First-principles data

DFT (r2SCAN) predicts that Ag$_{3}$Al [Pmmn, no. 59] has a unit cell dimension a of 4.633 Å, a length of lattice vector b of 5.686 Å, a unit-cell edge length c of 5.049 Å, a calculated density of 8.754 g/cm^3, a mean nearest-neighbour (NN) spacing of 2.829 Å and a smallest interatomic separation of 2.825 Å. As measured, Ag3Al (Mn type (cP20), P4332) has a density of 8.7 g/cm³.

DFT (r2SCAN) predicts that Nb$_{4}$RuAlC$_{2}$ [P$\bar{3}$m1, no. 164] has a unit cell dimension a of 3.087 Å and a unit-cell edge length c of 27.48 Å.

DFT (r2SCAN) predicts that HfTa$_{4}$C$_{5}$ [R$\bar{3}$m, no. 166] has a unit cell dimension a of 3.179 Å and a unit-cell edge length c of 38.89 Å.

DFT-PBEsol predicts that Bi substituting for Ge (Bi$_{\mathrm{Ge}}$) (next to 2 S and 1 Se) in a sheet of ordered GeS$_{0.5}$Se$_{0.5}$ (1 out of 16) has a unit cell dimension a of 3.890 Å, a length of lattice vector b of 4.065 Å, a separation of the outermost nuclei along the surface normal of 2.636 Å, an average bond length at the dopant site (3 nearest neighbors) of 2.825 Å and an areal strain based on area per atom of 1.142 %.